First-principles data

Crystal & System & Theory & Remark & Result \\
\hline
Al$_2$O$_3$/GaN(0001) interface with a nearby nitrogen vacancy & 1.5 Å into the GaN from its (0001) gallium-face interface with Al$_2$O$_3$ (interface 1) & HISS & one site in one model; a metastable level in HSE06; the same calculation in HSE06 missed its lab check & E(0/-1) − E$_V$, with E$_V$ of GaN 3.24 eV \\
O vacancy near the interface of SiO$_2$ deposited on the polar faces of GaN & 4.1 Å into amorphous SiO$_2$ from interface 2 (N face, (000-1), of GaN), site bonded to 2 Si & DFT-r2SCAN & one site in one model; a metastable level in HSE06; the same calculation in HSE06 missed its lab check & E(+2/+1) − E$_V$, with E$_V$ of GaN 0.38 eV; E(+1/0) − E$_V$, with E$_V$ of GaN 0.34 eV \\
an N dangling bond (backed by three Ga) near the interface of Si3N4 on the polar faces of GaN & 1.1 Å into the GaN from interface 2, the N face, (000-1), of GaN against Si3N4 & DFT-r2SCAN & one site in one model; the same calculation in HSE06 failed its lab check on Si and SiC & E(0/-1) − E$_V$, with E$_V$ of GaN 0.87 eV \\
H interstitial near the interface of fully strained Al$_{0.25}$Ga$_{0.75}$N on GaN(0001) & N-face (000-1) GaN/Al$_{0.25}$Ga$_{0.75}$N interface 2, 2.5 Å on the GaN side, bonded to 1 N in charge state +1, to 3 Ga in charge state -1 & DFT-HSE06 & one site in one model; this method missed its lab check & E(+1/-1) − E$_V$, with E$_V$ of GaN 2.87 eV; E$_C$ − E$_t$ (+1/-1, GaN) 0.35 eV; E(+1/-1) − E$_V$, with E$_V$ of Al$_{0.25}$Ga$_{0.75}$N 3.05 eV; E$_C$ − E$_t$ (+1/-1, Al$_{0.25}$Ga$_{0.75}$N) 0.66 eV \\
•N≡Ga3 center near the interface of Al$_2$SiO$_5$ on GaN(0001) & 1.2 Å into the GaN from its (000-1) nitrogen-face interface with Al$_2$SiO$_5$ (interface 2) & DFT-HSE06 & one site in one model; this method failed its lab check on Si and SiC & E(+1/0) − E$_V$, with E$_V$ of GaN 0.81 eV; E$_C$ − E$_t$ (+1/0, GaN) 2.40 eV; +1/0 trap level above the valence band edge of amorphous Al$_2$SiO$_5$ 1.76 eV; E$_{CBM}$(a-Al$_2$SiO$_5$) − ε(+1/0) 3.96 eV; E(0/-1) − E$_V$, with E$_V$ of GaN 1.65 eV; E$_C$ − E$_t$ (0/-1, GaN) 1.56 eV \\